Simulation summary

PBEsol run on Al5PRu6 (#71) finished: compression modulus = 230 GPa
r²SCAN run on (10-10)-oriented NiPd2Te6 surface (#162), 11.9 Å thin film finished: work function φ = 4.70 eV
PBEsol run on D022 TaNi3 (I4/mmm), (100) surface, 7.2 Å film finished: electronic density of states near the Fermi level (within about 0.2 eV) = 0.989 states/eV per atom
SG4 run on GaPtZr (#189) finished: electronic density of states near the Fermi level (within about 0.4 eV) = 0.370 states/eV per atom
PBEsol run on (001)-oriented α-CrO4Sr2 surface (#139), 6.3 Å thin film finished: magnetic moment = 0.28 Bohr magnetons per atom
HSE06 run on Fe3SiZr2 (#194), Hf-on-Zr substitution (Hf_Zr), with 8.33% hafnium finished: electronic density of states near the Fermi level (within about 0.4 eV) = 0.481 states/eV per atom, spin polarization near the Fermi level = -22.57 %, net spin magnetisation per cell = 33.28 μB, maximum local spin moment = 2.942 μB
MACE-MPA-0 (machine-learned potential) run on AcScTeO6 (P312) finished: enthalpy of formation = -2.70 eV/atom
r2SCAN+D3(BJ)+SOC run on CdCu2GeS3Te (#8), P-on-S substitution (P_S) (site 1 of 2), on 1 of 12 sublattice sites (remark: doubtful: it includes the strain energy of another functional's geometry) finished: substitution energy E_sub = 1.29 eV
r²SCAN run on (100)-oriented NiO3Tl surface (#62), 10.6 Å thin film finished: average nearest-neighbor distance ⟨d_NN⟩ = 1.961 Å, slab thickness between the outermost nuclei = 9.864 Å, smallest interatomic separation = 1.832 Å
HSE06 run on O5SrTiV (#15), La-on-Sr substitution (La_Sr), on 1 of 4 sublattice sites finished: electronic density of states near the Fermi level (within about 0.4 eV) = 0.097 states/eV per atom, spin polarization near the Fermi level = 97.21 %, net spin magnetisation per cell = 5 μB, maximum local spin moment = 0.953 μB
r2SCAN+rVV10 run on GeSb2Te4 (C2/m) finished: calculated energy band gap = 0.35 eV
PBEsol+D3 run on (010)-oriented Au2S4SnSr surface (#23), 15.2 Å thin film finished: CBM depth below vacuum = 4.05 eV
HSE06 run on Hg2MgSe3 (#8) finished: calculated energy band gap = 0.98 eV
r²SCAN run on Al5As4Ga3P4 (#160), neutral vacancy on the As sublattice (V_As) (next to 4 Al), supercell of 48 atoms finished: average nearest-neighbor outward relaxation at the defect site = -0.278 Å, greatest distance moved by any host atom = 0.347 Å
HSE06 run on (001)-oriented RaTe surface (#225), 10.7 Å thin film finished: average nearest-neighbor distance ⟨d_NN⟩ = 3.574 Å, slab thickness between the outermost nuclei = 7.226 Å, smallest interatomic separation = 3.536 Å
PBEsol+D3(BJ) run on AlInS3 (#12), nanosheet, 2 ML finished: CBM depth below vacuum = 5.17 eV
HSE06 run on Cs3K3Te2SSe3 (R3) finished: enthalpy of formation = -1.02 eV/atom
LDA run on (10-10)-oriented IrPd2Te6 surface (#162), 12.3 Å thin film finished: electronic density of states near the Fermi level (within about 0.2 eV) = 0.626 states/eV per atom
HSE06 run on Al5As4Ga3Sb4 (#160), Bi-on-Sb substitution (Bi_Sb) (site 4 of 4), on 1 of 12 sublattice sites finished: substitution energy E_sub = 0.65 eV
LDA run on (0001)-oriented As8Pd3Rh surface (#148), 3.5 Å thin film finished: calculated energy band gap = 0.00 eV
PBEsol run on InNi6Sn (#187), neutral In-on-Ni antisite defect (In_Ni) (site 1 of 2), supercell of 24 atoms finished: electronic density of states near the Fermi level (within about 0.4 eV) = 0.747 states/eV per atom
PBEsol run on Ba2S3Se2Si (#8) (remark: doubtful: the cell and its end members may not have kept one structure) finished: E_mix (ref. Ba2SiSe5 and Ba2SiS5, both Cm) = -18.48 meV atom⁻¹
PBEsol run on AuCuSn3 (#2) finished: enthalpy of formation = -0.07 eV/atom
HSE06 run on (100)-oriented PdTe5 surface (#10), 5.1 Å thin film finished: ionization potential (IP) = 5.22 eV
r²SCAN run on fluorite-type PtSn2 (#225), Mn-on-Sn substitution (Mn_Sn), on 1 of 16 sublattice sites finished: electronic density of states near the Fermi level (within about 0.4 eV) = 0.298 states/eV per atom, spin polarization near the Fermi level = 2.39 %, net spin magnetisation per cell = 4.565 μB, maximum local spin moment = 4.277 μB
rVV10 run on hexagonal Si2Y finished: electronic density of states near the Fermi level (within about 0.4 eV) = 0.530 states/eV per atom
r2SCAN+SOC run on (11-20)-oriented N4Nb3V surface (#156), 6.2 Å thin film (remark: doubtful: it includes the strain energy of another functional's geometry) finished: surface energy γ = 1.44 J/m2
r²SCAN run on BaBr2MgS2Sr (#63) (remark: doubtful) finished: directionally averaged hole effective mass (harmonic mean) = 0.785 m_0
GLLB-SC run on Cd3MgSSeTe2 (#8) finished: directionally averaged hole effective mass (harmonic mean) = 0.318 m_0
PBEsol run on Cu2LiS4Sb (#7) finished: cell volume per atom = 19.7 A^3/atom
r²SCAN run on BaCaF2 (R-3m), (11-20) surface, 10.9 Å film finished: average nearest-neighbor distance ⟨d_NN⟩ = 2.325 Å, slab thickness between the outermost nuclei = 8.654 Å, smallest interatomic separation = 2.178 Å
r²SCAN run on (10-11)-oriented α-rhombohedral B surface, 4.0 Å thin film finished: calculated energy band gap = 0.18 eV; vs observed: bulk B (phase not stated): band gap 1.55 eV (298 K)